Simulation summary

the reaction CH3C(CH2)O* → CH3CO* + CH2* on Mo(110) | harmonic transition-state theory on optB88-vdW//rev-vdW-DF2 (remark: the same calculation in rev-vdW-DF2 missed its lab check on barriers) | 200 °C forward rate constant, log10(k/s⁻¹): 6.4 | 300 °C forward rate constant, log10(k/s⁻¹): 7.6 | 400 °C forward rate constant, log10(k/s⁻¹): 8.4 | log10 of the reverse reaction rate per site in s⁻¹ at unit coverages and 300 °C: 3.9